First-principles data

We ran DFT (r2SCAN) on Sc5Hf5Sn6 in Amm2, #38 and found that its N(E_F) is 0.49 per eV per atom.